formula, space group, theory, inverse screening length μ [Å⁻¹]
AlP, Pm-3n, a fit to the RPA's screening (on r2SCAN's bands), 1.12
Li₆Ca₃MgP₂N₈, P1, a fit to the RPA's screening (on r2SCAN's bands), 1.35
NdAuS₂, R-3m, a fit to the RPA's screening (on r2SCAN's bands), 1.20
Hg₈ZnTe₉, C2, a fit to the RPA's screening (on r2SCAN's bands), 1.18
Cd₂As₂Te, P222₁, a fit to the RPA's screening (on r2SCAN's bands), 1.13
LaSi₂N₃Cl₂, R32, a fit to the RPA's screening (on r2SCAN's bands), 1.29
PdPS, Pbcn, a fit to the RPA's screening (on r2SCAN's bands), 1.33
Cu₃PSe₃S, Pmn2₁, a fit to the RPA's screening (on r2SCAN's bands), 1.26
Li₂Tl₂GeS₄, C222, a fit to the RPA's screening (on r2SCAN's bands), 1.17
zircon-type YVO₄, -, a fit to the RPA's screening (on r2SCAN's bands), 1.39
Li₅AlO₄, Pmmn, a fit to the RPA's screening (on r2SCAN's bands), 1.34
Zn₄Ti₃Ge₃O₁₆, P1, a fit to the RPA's screening (on r2SCAN's bands), 1.43
BaHfSe₃, Pnma, a fit to the RPA's screening (on r2SCAN's bands), 1.20
(AsH₃)(H₂S)₇(As₄S₄)₄, P1, a fit to the RPA's screening (on r2SCAN's bands), 1.19
δ′-SrSiO3, P21/c, a fit to the RPA's screening (on r2SCAN's bands), 1.40
TiNF, Pmmn, a fit to the RPA's screening (on r2SCAN's bands), 1.34
SbTe₂F₆, P-1, a fit to the RPA's screening (on r2SCAN's bands), 1.24
cubic SrF₂, Fm-3m, a fit to the RPA's screening (on r2SCAN's bands), 1.46
K₅TlBi₄Se₂S₈, R-3m, a fit to the RPA's screening (on r2SCAN's bands), 1.18
PbCd7Cl12F6, P312, a fit to the RPA's screening (on r2SCAN's bands), 1.30
Ba₂HfO₄, I4/mmm, a fit to the RPA's screening (on r2SCAN's bands), 1.40
W3TeS5, P321, a fit to the RPA's screening (on r2SCAN's bands), 1.35
Rb₄Sr₂ZrNbO₇N, P1, a fit to the RPA's screening (on r2SCAN's bands), 1.30
Ca₄Bi₂O, I4/mmm, a fit to the RPA's screening (on r2SCAN's bands), 1.18